First-principles data

ordered AlP0.4As0.6 (No. 44), neutral Al antisite on the As site (site 2 of 2), 30-atom cell, from the pure elements | r2SCAN (remark: doubtful: it includes the strain energy of another functional's geometry) | formation enthalpy: 4.31 eV
LaRhGe3 (No. 42), neutral Ge vacancy (5-fold site), under +1.2% of biaxial strain in the (110) plane (on the ordered crystal's own axes), 25-atom cell, from the pure elements | PET-OMAD-S (machine-learned potential) | formation enthalpy: 1.73 eV
rhombohedral perovskite BiAlO3, neutral Bi vacancy, 40-atom cell, from the pure elements | PBEsol | formation enthalpy: 5.92 eV
PdNi2 (No. 164), neutral Ni antisite on the Pd site, 27-atom cell, Pd-rich | PBE | formation enthalpy: -0.20 eV
ordered Pt2Ge1.5Si1.5 (No. 187), neutral Pt self-interstitial, 30-atom cell, from the pure elements | PBE | formation enthalpy: 1.48 eV
SnHfO4 (Cmmm), neutral Hf vacancy, 24-atom cell, from the pure elements | SevenNet-0 (machine-learned potential) | formation enthalpy: 16.70 eV
ordered K2NaAlAs1.5P0.5 (No. 1), neutral As antisite on the Al site, 24-atom cell, from the pure elements | PET-OMat-S (machine-learned potential) | formation enthalpy: 1.81 eV
ordered Mg0.125Zn0.875O (No. 156), neutral O vacancy (site 7 of 8), 48-atom cell, from the pure elements | MACE-MPA-0 (machine-learned potential) | formation enthalpy: 4.21 eV
LuNbO4 (No. 13), neutral O vacancy (4-fold site), 24-atom cell, from the pure elements | MACE-MPA-0 (machine-learned potential) | formation enthalpy: 5.45 eV
ordered In0.5Ga0.5P0.25As0.75 (No. 160), neutral Ga vacancy (next to 3 As and 1 P), 32-atom cell, from the pure elements | PBEsol | formation enthalpy: 3.30 eV
Ca3PI3 (No. 214), neutral P vacancy, 28-atom cell, from the pure elements | r2SCAN | formation enthalpy: 4.85 eV
fluorite-type PtAl2 (No. 225), neutral Pt vacancy, 24-atom cell, Pt-rich | PBEsol | formation enthalpy: 3.70 eV
Ti2PtAu (No. 123), neutral Pt antisite on the Ti site, 32-atom cell, from the pure elements | PBEsol | formation enthalpy: 0.09 eV
AlP (No. 44), neutral P antisite on the Al site, under -1% of biaxial strain in the (110) plane, 32-atom cell, Al-rich | PBE (remark: doubtful: it includes the strain energy of another functional's geometry) | formation enthalpy: 4.34 eV
MoTiSe2Te2 (No. 156), neutral Te antisite on the Ti site, 24-atom cell, from the pure elements | PET-OMat-S (machine-learned potential) (remark: doubtful: it includes the strain energy of another functional's geometry) | formation enthalpy: 3.56 eV
hexagonal HgO, neutral O vacancy, under -0.75% of biaxial strain in the (0001) plane, 24-atom cell, Hg-rich | revPBE+D3(BJ) (remark: doubtful: it includes the strain energy of another functional's geometry) | formation enthalpy: 0.50 eV
NbMo3S7Se (P3m1), neutral Nb-on-Mo antisite (site 2 of 3), 36-atom cell, from the pure elements | MACE-MPA-0 (machine-learned potential) (remark: doubtful: it includes the strain energy of another functional's geometry) | formation enthalpy: -0.39 eV
ordered Mg0.5Zn0.5O (No. 166), neutral O vacancy, 28-atom cell, from the pure elements | SevenNet-0 (machine-learned potential) | formation enthalpy: 5.66 eV
Mg5In (No. 189), neutral Mg vacancy (next to 3 In and 9 Mg), 36-atom cell, Mg-rich | PET-MAD-S 1.6 (machine-learned potential) | formation enthalpy: 0.57 eV
Na3Cu5O4 (No. 8), neutral O vacancy (next to 2 Cu), 24-atom cell, from the pure elements | SevenNet-0+D3(BJ) (machine-learned potential) | formation enthalpy: 4.13 eV
Al13Os4 (P-1), neutral Al vacancy (site 4 of 7), 34-atom cell, Os-rich | r2SCAN | formation enthalpy: 0.95 eV
HfCl4 (P-1), neutral Hf vacancy, 30-atom cell, Cl-rich | r2SCAN (remark: doubtful: it includes the strain energy of another functional's geometry) | formation enthalpy: 1.10 eV
CdHg2Se3 (P3m1), neutral Hg vacancy (site 1 of 2), 24-atom cell, from the pure elements | LAK (remark: doubtful: it includes the strain energy of another functional's geometry) | formation enthalpy: 1.60 eV
Sc2GaAlO6 (R3), neutral Al vacancy, 40-atom cell, from the pure elements | PBEsol (remark: doubtful: it includes the strain energy of another functional's geometry) | formation enthalpy: 12.21 eV
SrZn13 (No. 226), neutral Sr self-interstitial, 28-atom cell, Zn-rich | PW91 (remark: doubtful: it includes the strain energy of another functional's geometry) | formation enthalpy: 7.67 eV
CdZnAsCl (No. 160), neutral Zn vacancy, 28-atom cell, from the pure elements | LDA (remark: doubtful: it includes the strain energy of another functional's geometry) | formation enthalpy: 1.84 eV
LaPdGa3 (No. 119), neutral Ga vacancy (5-fold site), 25-atom cell, from the pure elements | MACE-MPA-0 (machine-learned potential) | formation enthalpy: 0.96 eV
NbTiS4 (No. 187), neutral Ti vacancy, 24-atom cell, from the pure elements | PBE+D3(BJ) | formation enthalpy: 5.81 eV
ordered Mg0.75Zn0.25O (No. 12), neutral Zn antisite on the Mg site (site 1 of 2), 32-atom cell, from the pure elements | PBEsol | formation enthalpy: 2.87 eV
LaY2LuO6 (P3m1), neutral Lu interstitial, 30-atom cell, from the pure elements | PBE (remark: doubtful: it includes the strain energy of another functional's geometry) | formation enthalpy: 4.60 eV
BaPbSSe (No. 160), neutral Se vacancy, 28-atom cell, from the pure elements | SevenNet-0 (machine-learned potential) | formation enthalpy: 1.85 eV
ordered Hf0.5Zr0.5SiO4 (No. 6), neutral O vacancy (site 4 of 8), 24-atom cell, from the pure elements | PBE | formation enthalpy: 5.58 eV